Simulation summary

CH3CH(CH3)OH on CH2CHCH2-precovered Ru(0001) (2.9 CH2CHCH2/nm²) (supercell area of 1.02 nm²) was studied in rev-vdW-DF2 (remark: this method missed its lab check on clean surfaces; it binds differently on the clean surface), where its weakening of adsorption relative to the clean surface (positive if weaker) equals 0.23 eV.
SiH4* on I-precovered Mo(110), 6.2 I nm⁻² (supercell area of 1.12 nm²) was studied in RPBE//rev-vdW-DF2 (remark: the same calculation in rev-vdW-DF2 missed its lab check on clean surfaces; the layer rearranges into a higher form than its reference, and a lower one may exist; it may split as it lands; an adsorbed state may be short-lived), where its weakening of adsorption relative to the clean surface (positive if weaker) equals 2.33 eV.